Within r²SCAN+rVV10, cubic Tl₄IBr₃ (space group #229) is found to have a lowest optical vibration at Γ of -6 cm⁻¹ and a highest vibration at Γ, with the longitudinal shift of 107 cm⁻¹. Within r²SCAN+rVV10, monoclinic RbKI₂O₄F₄ (space group #4) is found to have a lowest optical vibration at Γ of 38 cm⁻¹, a highest vibration at Γ, with the longitudinal shift of 850 cm⁻¹ and a mean frequency of the polar vibrations of 81 cm⁻¹. monoclinic BaSnP₂Se₆ (space group #4) was studied in r²SCAN+rVV10, where its lowest optical vibration at Γ equals 39 cm⁻¹, its highest vibration at Γ, with the longitudinal shift equals 484 cm⁻¹ and its mean frequency of the polar vibrations equals 61 cm⁻¹. Within r²SCAN+rVV10, monoclinic SnP₂S₆ (space group #5) is found to have a lowest optical vibration at Γ of 12 cm⁻¹ and a highest vibration at Γ, with the longitudinal shift of 605 cm⁻¹. Within r²SCAN, Pd2AgH2 (space group P3m1) is found to have a lowest optical vibration at Γ of 53 cm⁻¹ and a highest vibration at Γ, without the longitudinal shift of 1066 cm⁻¹. Na2PtTe2 (space group Immm) was studied in r²SCAN+rVV10, where its lowest optical vibration at Γ equals 21 cm⁻¹ and its highest vibration at Γ, with the longitudinal shift equals 217 cm⁻¹. Within r²SCAN+rVV10, monoclinic VSbO₄ (space group #9) is found to have a lowest optical vibration at Γ of 74 cm⁻¹, a highest vibration at Γ, with the longitudinal shift of 935 cm⁻¹ and a mean frequency of the polar vibrations of 118 cm⁻¹. Within r²SCAN+rVV10, monoclinic Na₂PtS₂ (space group #12) is found to have a lowest optical vibration at Γ of 114 cm⁻¹ and a highest vibration at Γ, with the longitudinal shift of 366 cm⁻¹.